DFT results

CaAg2IrF8 (No. 10), neutral interstitial H atom (H_i), 36-atom cell by HSE12s → net spin magnetization integrated over the cell 4 μB, maximum local spin moment 0.652 μB
Ba3SrNb2O9 (No. 164), Sc dopant on a Nb site (Sc_Nb), 1 in 4 by DFT-HSE06 → computed maximum bandgap in the neighbourhood of the Fermi energy 2.030 eV, computed HOMO-LUMO gap 1.654 eV, net spin magnetization integrated over the cell 2 μB, maximum local spin moment 0.564 μB
ScIrCoB2 (No. 119), neutral Ir-on-Co antisite defect (Ir_Co), 25-atom cell by DFT-r2SCAN → average outward movement of the atoms coordinating the defect site 0.056 Å, maximum host-atom displacement 0.060 Å
La2Cu3Ga6 (10-10) (No. 189), 6.6 Å film by DFT-PBEsol → computed band gap 0.00 eV
CuCrS2 (11-20) (No. 160), 3.5 Å film by DFT-PBEsol → vacuum work function 4.85 eV
BaPbHfZrO6 (No. 216) by DFT-HSE06 → E_mix (ref. BaPbHf2O6 and BaPbZr2O6, both Fm-3m) -0.168 meV per atom
La3Mn2N5 (No. 71) by DFT-r2SCAN (remark: not the ground state) → computed band gap 0.00 eV
HfPt6Ga (No. 123) by DFT-PBEsol → electronic DOS in a window of about ±0.4 eV centered on the Fermi energy 0.479 states/eV per atom
Rh2PdAl3 (No. 123) by DFT-r2SCAN → lattice parameter a 2.944 Å, length of lattice vector c 9.393 Å
MnAl (No. 221) by HSE12s → computed band gap 0.00 eV
Cd5B3O9Cl (Cm) by GW (G₀W₀@r2SCAN) → computed maximum bandgap in the neighbourhood of the Fermi energy 3.545 eV, computed HOMO-LUMO gap 3.545 eV
Cd4Se3S (No. 38) by DFT-r2SCAN → mean atomic volume 29.4 Å3/atom
PbZrO3 (No. 55), Hf dopant on a Zr site (Hf_Zr), 1 in 8 by GW (G₀W₀@r2SCAN) → computed maximum bandgap in the neighbourhood of the Fermi energy 3.730 eV, computed HOMO-LUMO gap 3.730 eV
In2Ga6P7As (No. 160), Sn dopant on a Ga site (Sn_Ga) (site 5 of 6), 1 in 18 by r2SCAN+D3(BJ) → substitutional energy 1.86 eV
GaAl4N5 (I-4) by PET-OMat-S+D3(BJ) (machine-learned potential) → elastic stiffness constant C44 173.4 GPa, Poisson's ratio from the Hill-averaged bulk and shear moduli 0.241, HV (empirical estimate) 18.40 GPa, isotropic aggregate VP 9.618 km/s, transverse acoustic velocity vT in polycrystalline form 5.616 km/s, Debye temperature from elastic constants 843.0 K
stannite Cu2HgGeS4 (I-42m) by optB88-vdW → reflectance R at λ = 589 nm 28.57 %, refractive index at a wavelength of 589 nm 2.825, k at 589 nm 1.091, refractive index at a wavelength of 193 nm 2.175, k at 193 nm 1.736
In3NAsSb (010) (No. 8), 4.1 Å film by DFT-HSE06 → ionization energy 5.57 eV
rhodochrosite (MnCO3) (No. 167) by r2SCAN+rVV10 → maximum local spin moment 4.561 μB [lab value: ordered moment = 5 μB (calcite, for Mn)]
HgZn5S4Se2 (No. 1), neutral Hg-on-S antisite defect (Hg_S) (site 1 of 4), 24-atom cell, from the pure elements by MACE-MPA-0 (machine-learned potential) → defect formation enthalpy ΔHf 3.32 eV
YTlSSe (11-20) (No. 186), 10.1 Å film by SevenNet-0 (machine-learned potential) → surface formation energy 0.52 J m-2
In4N2PAs (P-42m), neutral As vacancy, 32-atom cell, from the pure elements by DFT-HSE06 (remark: doubtful: it includes the strain energy of another functional's geometry) → defect formation enthalpy ΔHf 1.21 eV
RbSbO2 (No. 15) by DFT-PBEsol → mean atomic volume 20.7 Å3/atom
RhCo2Ni2Al5 (110) (No. 123), 8.1 Å film by DFT-HSE06 (remark: doubtful: it includes the strain energy of another functional's geometry) → surface formation energy 1.92 J m-2
La4ZnCd2HgSi4 (No. 5) by PET-MAD-S 1.6 (machine-learned potential) → transverse acoustic velocity vT in polycrystalline form 2.343 km/s, Debye temperature from elastic constants 268.0 K
V3C2 (Cmcm), (010) surface, 18.6 Å film by r2SCAN+rVV10 → vacuum work function 4.77 eV
Hf2CN4 (11-20) (No. 164), 8.8 Å film by HISS+SOC → computed band gap 3.46 eV
ZrPdAg (110) (No. 107), 12.3 Å film by rev-vdW-DF2 (remark: doubtful: it includes the strain energy of another functional's geometry) → surface formation energy 1.61 J m-2
Ge7Si (P-4m2), neutral Ge vacancy (site 3 of 4), 32-atom cell, Si-rich by DFT (LDA) (remark: doubtful: it includes the strain energy of another functional's geometry) → defect formation enthalpy ΔHf 2.80 eV
TiPtGa (P63/mmc), Ta substituting for Ti, 1 in 12 by PET-MAD-S 1.6 (machine-learned potential) → substitutional energy 0.86 eV
Ca2PtZn3Ga4 (P-4m2), neutral Pt-on-Ga antisite (site 2 of 3), 30-atom cell, from the pure elements by r2SCAN+SOC (remark: doubtful: it includes the strain energy of another functional's geometry) → defect formation enthalpy ΔHf -0.96 eV
Cu2Sn (No. 129), Ga dopant on a Sn site (Ga_Sn), 1 in 8 by DFT-r2SCAN → electronic DOS in a window of about ±0.4 eV centered on the Fermi energy 0.306 states/eV per atom
MnRhCoSi (F-43m) by DFT-PBEsol → Debye temperature from elastic constants 477.7 K